DFT results

CH₂C(O)CHC adspecies on the Al termination of Ni₂Al₃(10-11) was studied in RPBE//rev-vdW-DF2 (remark: the same calculation in rev-vdW-DF2 missed its lab check), where its formation energy referenced to gas-phase CH₄, H₂O and H₂ equals 4.11 eV.

In on Sn's site next to Nb on Sn's site in rutile SnO2 (P42/mnm) (charge +1, spin 1/2, about Cs symmetry, nucleus: Nb with 6 O at 1.90 to 2.05 Å, part of the defect, 5.02 Å from the atom with the most spin) was studied in DD-PBE0 on HSE06 geometries (remark: not checked against measurements), where its nuclear quadrupole coupling constant for niobium-93 equals 36.2 MHz.

parallel-stacked bilayer CdI₂ sliding from AbC AbC to AbC BcA (anion positions in capital letters, lowest atomic plane first) was studied in rev-vdW-DF2 (remark: not checked against measurements; sensitive to the choice of valence shells), where its interlayer binding energy in AbC AbC stacking equals 12.88 meV/Å^2, its sliding energy barrier from AbC AbC stacking equals 19.08 meV per unit cell, its interlayer sliding barrier per area (AbC AbC start) equals 1.223 meV/Å^2, its sliding barrier starting from the AbC BcA stacking configuration equals 14.57 meV per unit cell and its max. interlayer shear stress τ_max leaving AbC AbC stacking order equals 236 MPa.

Within HSE06 + transition-state theory with r²SCAN prefactors, a substitutional chlorine impurity (Cl_O) in an amorphous oxide of In and Zn in the atomic ratio 1:2 (avg. over sites) (remark: a learned potential made the glass; not checked against measurements; a lower hop is often missed; one hop doesn't show how mobile it is) is found to have a lg of the lowest-barrier Cl migration-hop rate in s⁻¹, charge +1, at 100 °C of -13.5, a lg of the lowest-barrier Cl migration-hop rate in s⁻¹, charge +1, at 250 °C of -5.9 and a lg of the lowest-barrier Cl migration-hop rate in s⁻¹, charge +1, at 400 °C of -1.7.

Within TASK on r²SCAN+rVV10 geometries, hexagonal MoSe₂ (2H, P63/mmc) with 6.25% Cl occupancy of the Se site (2.0×10²¹ Cl atoms/cm³) (bulk layered host, neutral dopants in periodic supercell geometry, lattice held at undoped r2SCAN+rVV10 values, site sym. 3m, w/o SOC) (remark: not checked against measurements; another form is close in energy, and other methods may prefer it; its carriers are neither clearly free nor bound) is found to have a calculated mean energy of the majority-spin in-gap impurity band above the valence band maximum of 0.97 eV, a calculated lower edge of the spin-up (majority) impurity band in the bandgap relative to EV of 0.64 eV, a calculated highest energy of the dopant-induced gap band in the majority spin channel with respect to the VBM of 1.36 eV, an electron filling of the in-gap majority-spin dopant band of 87 %, a Cl site-projected character of the majority-spin impurity band (IB) within the bandgap of 7 % and a total projected weight on Cl's neighbors of the in-gap impurity states in the majority spin channel of 81 %.

the elementary step SiHCl₃* → SiHCl₂* + Cl* on the Si-terminated (10-12) surface of TaSi₂ at a preadsorbed Si coverage of 11.8 nm⁻² (slab area 1.53 × 10⁻¹⁴ cm² per cell) was studied in r²SCAN+rVV10//rev-vdW-DF2 (remark: not checked against measurements), where its reaction energy relative to isolated adsorbed species, without coadsorbate interactions equals -1.17 eV.

Within HSE06 ΔSCF on r²SCAN+rVV10 geometries, a C atom (in C2H6ClSi; bonded to 3 H and Si; one of 2 alike) of reacted SiMe2Cl2 (split into C2H6ClSi (on O) and Cl (on Hf)) on am-HfO₂ with a surface OH concentration of 6.7 per nm² (coverage 0.84 × 10¹⁴ cm⁻²) (remark: not checked against measurements; one small patch, and a learned potential made the glass; other products may be lower) is found to have a core-level C 1s binding-energy shift (relative to C bonded to 3 H and Si in gaseous SiMe2Cl2) of -1.68 eV.

An O atom (bonded to 3 Ga; 3.39 Å from the defect) at an O vacancy with one H 2.4 Å away (charge -1; as H on metal; the missing O was bonded to 4 Ga; the metals nearest to the vacant site are Ga at 1.2 Å, Ga at 1.5 Å, Ga at 3.2 Å, Ga at 3.4 Å and Ga at 3.4 Å) in a-Ga₂O₃ was studied in r²SCAN (remark: such values missed their lab check; a learned potential made the glass; metals trap two of the electrons), where its oxygen-17 quadrupolar coupling C_Q equals 4.81 MHz and its η (EFG) equals 0.30.

The reaction NH2* + H2O2 → OOH* + NH3 (surface group's replacement) on AlN(10-10), with one NH2 on each top Al and one H on each top N (0.93 nm² cell) was studied in RPBE//r²SCAN+rVV10 (remark: not checked against measurements; other bonds change too), where its overall reaction energy ΔE (isolated reactants → isolated products) equals -0.68 eV and its E(adsorbed products before desorption) − E(separated reactants) equals 0.79 eV.

Within r²SCAN ΔSCF on r²SCAN+rVV10 geometries, a C atom (in a molecule with no bond to the surface; bonded to 2 H, N and C; one of 4 alike) of intact adsorbed SiH2(NEt2)2 on amorphous SiO2 with 4.1 OH per nm² (coverage 0.69 per nm²) (remark: not checked against measurements; one small patch, and a learned potential made the glass; the surface is metastable, as it has a lower form) is found to have a ΔEB(C 1s) relative to gas-phase bis(diethylamino)silane (C bonded to 2 H, N and C) of -0.15 eV.

a 4-layer stack of WSi2N4 in AbBcBbA BcCaCcB CaAbAaC BcCaCcB stacking (anion positions in capital letters, lowest atomic plane first) was studied in LDA (remark: not checked against measurements), where its out-of-plane distance between the interfacial atomic planes of layers 1 and 2 from the bottom equals 3.000 Å, its out-of-plane distance between the interfacial atomic planes of layers 2 and 3 from the bottom equals 2.998 Å and its out-of-plane distance between the interfacial atomic planes of layers 3 and 4 from the bottom equals 3.000 Å.

Within optB86b-vdW on r²SCAN geometries, interstitial Ge in Mo2C (Pbcn) (remark: not checked against measurements) is found to have a solution energy of Ge relative to bulk Ge of 4.71 eV.